crystal & space group & functional & calculated bandgap [eV] \\
\hline
Bi2Si3S9 & P63/m, #176 & LAK & 2.49 \\